crystal, symmetry, case, theory, remark, result
monoclinic HfO2, P21/c, "Si on Hf's site next to a vacancy of O, charge +1, spin 1/2, on the O site with 3 Hf at a mean 2.08 Å, about C1 symmetry, nucleus: O with 3 Hf at 2.04 to 2.11 Å, 3.53 Å from the atom with the most spin", HSE06, this charge is never the stable one, isotropic ¹⁷O hyperfine constant A_iso -13.7 MHz; anisotropic ¹⁷O hyperfine coupling constant b (A∥ = a + 2b) -3.96 MHz; electric quadrupole interaction constant eQV_zz/h of O-17 0.73 MHz; asymmetry of the EFG tensor 0.73; site spin magnetisation (Voronoi-cell integration) 0.056 electrons; net s-electron spin within the atom's projector augmented-wave sphere 0.002 electrons
the gas-phase dissociative electron attachment e⁻ + HfCl3(NHMe) → HfCl2(NHMe) + Cl⁻, -, -, r²SCAN-D4//ωB97X-D3(BJ), not checked against measurements, "Eth (thermochemical, 0 K) 1.72 eV"
bare Si(100) slab with p(2×2) dimer buckling, -, "Cr atom (bonded to 6 C) of intact adsorbed Cr(CO)6, θ = 0.85 nm⁻²", HSE06 ΔSCF on r²SCAN+rVV10 geometries, "not checked against measurements; less sure, as electrons probably drifted into a level that the hole pulls down; less sure for a transition metal in a compound", ΔEB(Cr 2p3/2) relative to Cr bound to 6 C in Cr(CO)6(g) -1.42 eV
"Ga2O3(010) (β phase, bare surface)", -, "ligand transfer O* + SiF4 → O-SiF3* + F*, which hands F to a top Ga atom (originally bonded to 3 O), A = 1.37 nm² per surface cell", transition-state theory on r²SCAN+rVV10, "not checked against measurements; a higher saddle may lie on the way; the saddle covers only a later part of the step; the surface is metastable, as it has a lower form", "base-10 logarithm of the forward rate constant in s⁻¹ at 150 °C, with the adsorbed state as the initial state 11.0; base-10 logarithm of the forward rate constant in s⁻¹ at 250 °C, with the adsorbed state as the initial state 11.3; base-10 logarithm of the forward rate constant in s⁻¹ at 350 °C, with the adsorbed state as the initial state 11.6"
a free-standing (110) film of 6 cation layers cut from rutile (P42/mnm) TiO2, -, "2×1 cell, bare", r²SCAN+rVV10, the same calculation in HSE06 missed its lab check; the k-mesh can miss a band edge, ionization energy from the bulk VBM averaged over both surfaces 7.46 eV
hexagonal AlN, "P63mc, No. 186", "primary Al recoil, wurtzite, coordinated by 4 N, 192-atom supercell at 0 K, recoil direction about 3° from [11-20] and 33° from the direction to a bonded neighbor, impact parameter 0.2 Å with the Al atom 3.1 Å ahead, single trajectory at a recoil energy of 61.6 eV", RPBE on r²SCAN geometries, not checked against measurements, trajectory's peak potential energy above that of the defect-free crystal 42.69 eV
quartz (SiO2), "P3221, No. 154", "N_O-Al_Si associate, charge +1, spin 1/2, about C1 symmetry, nucleus: N with 1 O at 1.34 Å, 1 Si at 1.82 Å and 1 Al at 1.92 Å, part of the defect and with the most spin", r²SCAN on HSE06 geometries, -, site spin magnetisation (Voronoi-cell integration) 0.659 electrons
hexagonal TaN, "P-6m2, No. 187", neutral V_Ta, r2SCAN, not checked against measurements, formation energy with μ_Ta = E_bulk(Ta) 3.66 eV